## GaAs (F-43m), in shear on (111) along [11-2], other stresses relaxed
DFT (r2SCAN) results
d(Ga–As) of the most stretched bond at shear strain γ = 0%: 2.455 Å
d(Ga–As) of the most stretched bond at shear strain γ = 1.4%: 2.455 Å
d(Ga–As) of the most stretched bond at shear strain γ = 3.5%: 2.457 Å
d(Ga–As) of the most stretched bond at shear strain γ = 7%: 2.460 Å
d(Ga–As) of the most stretched bond at shear strain γ = 10.5%: 2.466 Å
d(Ga–As) of the most stretched bond at shear strain γ = 14%: 2.474 Å